DFT results

At the r2SCAN+rVV10 level, HgGa2Te3S (space group P1, triclinic) shows a formation energy of -0.41 eV per atom. At the DFT (r2SCAN) level, Fe2Co3Ni4 (space group C2/m, monoclinic) shows a plasma frequency of 5.97 eV, a rms Fermi velocity of 4.95 ×10⁵ m/s, a resistivity times mean free path of 10.3 ×10⁻¹⁶ Ω m², a lowest plasma frequency of 5.85 eV, a highest plasma frequency of 6.10 eV and a resistivity times mean free path along best axis of 9.30 ×10⁻¹⁶ Ω m².